First-principles data

With r²SCAN+rVV10//rev-vdW-DF2, we obtain for the reaction Rh(MeCp)(chd)* → Rh(MeCp)* + chd* on Rh(211) precovered with 7.9 O per nm² (1.78 nm² cell, chd: 1,3-cyclohexadiene) (remark: the same calculation in rev-vdW-DF2 missed its lab check on clean surfaces' barriers; the layer rearranges into a higher form than its reference, and a lower one may exist; an adsorbate's ring lies on the surface, and has nearly left its metal; the barrier may be too high, as the path starts above the reactants' lowest state; the surface itself rearranges; the slab's lower magnetic state isn't used) an activation energy (Ea) relative to the adsorbed reactant state of 0.72 eV.